First-principles data

Within r²SCAN on r²SCAN+rVV10 geometries, reacted BCl3 (split into BCl2 (on Al and N) and Cl (on Al)) on bare AlN(10-10) (coverage 1.08 per nm²) (remark: other products may be lower) is found to have a vacuum level (VL) shift due to the adsorbate, referenced to the adsorbate-free surface of 0.31 eV.

Within ωB97M-V//ωB97X-D3(BJ), dissociative electron ionisation of an isolated SnCl3(NH2) molecule giving neutral SnCl2(NH2), Cl⁺ and 2 outgoing electrons (remark: not checked against measurements) is found to have a minimum energy thermochemically required for the reaction at 0 K of 16.60 eV.

Within r²SCAN molecular dynamics, one impact of a neutral 15 eV Ar atom on monolayer of MoS2 (incident along the normal, on a line that passes 1.44 Å from S at the top and 1.89 Å from S at the top, slab at 0 K, depths below the host's highest atom, negative above it) (remark: one trajectory, not a mean) is found to have a kinetic energy of the impinging particle at a simulation time of 1.3 fs of 15.02 eV, a kinetic energy of the impinging particle at a simulation time of 8.9 fs of 14.92 eV, a kinetic energy of the impinging particle at a simulation time of 16.6 fs of 14.10 eV, a kinetic energy of the impinging particle at a simulation time of 24.8 fs of 10.86 eV, a kinetic energy of the impinging particle at a simulation time of 32.7 fs of 5.85 eV and a kinetic energy of the impinging particle at a simulation time of 38 fs of 3.21 eV.

A Ga atom (bonded to 4 O; 3.33 Å from the defect) at interstitial H (charge -1; as H on metal; nearest metals Zn at 1.6 Å, Ga at 1.8 Å, Ga at 2.7 Å, In at 3.1 Å and Ga at 3.3 Å) in InGaZnO4 in the amorphous phase was studied in HSE06 on r²SCAN geometries (remark: such values missed their lab check; a learned potential made the glass; usually not the lowest form at this charge), where its ⁷¹Ga quadrupole coupling C_Q (eQV_zz/h) equals 7.3 MHz.

antipolar orthorhombic (Pbca) Hf0.5Zr0.5O2 with Si on 6.25% of the cation sites (clamped to the polar phase's (111) plane at -2% biaxial strain, in its own lowest orientation, one quasi-random Hf15Zr15Si2O64 cell) was studied in r2SCAN (remark: not checked against measurements), where its smallest of the three pseudocubic lattice parameters equals 4.983 Å, its intermediate axis length of the pseudocubic unit cell equals 5.047 Å and its max(a_pc, b_pc, c_pc) equals 5.195 Å.

Within PBEsol with spin-orbit coupling, an SnS-type monolayer of SnSe (at +1% biaxial strain, relaxed from a polar start) (remark: not checked against measurements) is found to have a valence band maximum relative to the vacuum above (at 0.80 of the way from Γ to X) of -4.296 eV and a conduction band minimum relative to the vacuum above (at 0.84 of the way from Γ to X) of -3.599 eV.

the solution-phase reaction Si(OH)3(OS(O)2(OH)) + H3PO4 = Si(OH)3(OP(O)(OH)2) + H2SO4 (as written, in water) (in pure water, 1 M undissociated molecules, continuum solvation only) was studied in r²SCAN-D4/SMD//B3LYP-D4 (remark: checked against only a few measurements), where its ΔG_rxn at 25 °C equals -6.7 kJ mol⁻¹.

Within RPBE//r²SCAN+rVV10, the reaction SiH2(g) + H* → SiH3* (insertion in a surface bond) at a surface Si atom that is rebonded to a step on H-covered Si(001)-2×1 with rebonded SB steps (4.73 nm² cell) (remark: not checked against measurements; a structure isn't fully relaxed) is found to have an energy of the product relative to the separated reactants of -2.48 eV.

the gas-phase dissociative ionization e⁻ + Ru(CO)4(NH3) → Ru(CO)4⁺ + NH3 + 2 e⁻ was studied in B2GP-PLYP-D3(BJ)//ωB97X-D3(BJ) (remark: not checked against measurements), where its minimum energy thermochemically required for the reaction at 0 K equals 8.71 eV.

Within TASK, a Si dangling bond (backed by three Si) near the interface of HfO2/nitrided SiO2 on Si(001) (1.1 Å into the Si from interface 1, the upper (001) face of Si against SiO2) (remark: one site in one model; the same calculation in HSE06 failed its lab check) is found to have a disproportionation energy U_eff for 2 D^q → D^(q+1) + D^(q−1), q = 0 of 0.29 eV.

In-for-Al substitution at the (10-10) 180° domain wall of wurtzite-structure AlN (IDB* zigzag inversion boundary, net charge 0 on the defect, defect density on the wall 1 per 93 Å², wall moving as a whole flat front) was studied in HSE06 on r²SCAN+rVV10 geometries (remark: not checked against measurements), where its E_a for the wall step through the defect, easier direction equals 3.307 eV, its E_a for the wall step through the defect, harder direction equals 3.374 eV, its ΔE_barrier for the DW to pass the defect, overall, easier direction equals 3.458 eV, its largest overall uphill energy for the domain wall to get past the defect, harder of the two directions equals 3.464 eV and its domain-wall motion barrier without the defect, for the same wall area equals 3.071 eV.

The reaction [O]* + MoO2Cl2 → Cl* + [O]MoO2Cl* at a full inhibitor layer of pivalic acid (bound by tBuCOOH → C5H9O* + O* + ½ H2; 2.6 per nm²) on bare Mo(110) (1.54 nm² cell) was studied in optB88-vdW//r²SCAN+rVV10 (remark: not checked against measurements; the top may be a constrained point on the way into the layer), where its apparent barrier (transition state vs. separated reactants) equals -0.28 eV.

Within ωB97M-V/C-PCM//B3LYP-D4, the cleavage of the Zn–O bond of the Zn(OH)(H2O)2–OZn(OH)(H2O)2 cluster by NH3 in aqueous solution (model of In, Ga, Zn or Sn oxide, e.g. IGZO or ITO) (3 additional explicit water molecules, 1 M etchant, pathway in which the metal first binds the incoming group) (remark: this method missed its lab check; the change with temperature is unreliable; the metal has fewer neighbors than in many solids, so may react far more easily than its film; the metal may hold too few waters; ωB97M-V's barriers on metals are below measured ones; forms with a further bridge, which can be much lower, were left out) is found to have a lg(k/s⁻¹) per bond from Eyring theory at 80 °C and c(etchant) = 1 mol/L of 6.6.

Within rev-vdW-DF2 with HSE06 band edges, Au incorporated on the Si sublattice (AuSi) in tetragonal GeSi3 (P-4m2) (ordered alloy, Wyckoff position 2g with 2 Si and 2 Ge neighbors at an average distance of 2.38 Å, chemical potentials of the pure elements) (remark: not checked against measurements) is found to have a formation energy for E_F in the middle of the band gap of 1.56 eV and an energetically most favorable charge state, Fermi level halfway between VBM and CBM of 0.00 e.

Within PBE0-D3(BJ)//ωB97X-D3(BJ), the gas-phase dissociation GeH3(NEt2) → GeH2(NEt2) + H (remark: not checked against measurements) is found to have a bond dissociation energy (BDE) at 0 K of 3.18 eV.

Within DD-r²SCAN, Ir at an interstitial site (Ir_i) in monoclinic hafnium(IV) oxide (P21/c) (overall spin moment 1 μB when the defect charge is 0, 0 μB when it is -1, metastable arrangement when it is -1) (remark: one charge is never the lowest (negative U); such values missed their lab check) is found to have a vertical emission energy for radiative capture of an electron by the defect in charge state 0 of 0.62 eV and a vertical electron photoionization energy of the defect in charge state -1 of 3.42 eV.